{"compound": "Ga2O3 in the amorphous phase", "system": "Ga atom (neighbours O at 1.85, 1.87, 1.93 and 1.95 Å; H at 1.77 Å; nearest metal Ga at 3.02 Å; 1.77 Å from the defect) at interstitial H (charge 0; as H on metal; nearest metals Ga at 1.8 Å, Ga at 1.9 Å, Ga at 2.4 Å, Ga at 2.9 Å and Ga at 3.0 Å)", "method": "r²SCAN", "remark": "a learned potential made the glass; the structure isn't a minimum in HSE06; this method's Ga and In couplings were 30 to 70% too small in two measured radicals; the isotropic part lacks core polarization; this form is never the stable one in HSE06", "A_iso(⁶⁹Ga) [MHz]": 147, "principal value of A(⁶⁹Ga) with the smallest magnitude [MHz]": 116, "gallium-69 principal hyperfine parameter A of intermediate magnitude [MHz]": 120, "largest-magnitude principal component of the gallium-69 hyperfine interaction [MHz]": 205}